DFT results

With HSEsol, we obtain for A15 Cr3Ru a calculated band gap of 0.00 eV. Experimentally, it has a band gap of 0 eV (Cr3Si type, a metal, no gap).
Calculations on C5H7I2N5 (space group Pnma, No. 62) with HSE06+D3 yield a calculated band gap of 2.85 eV.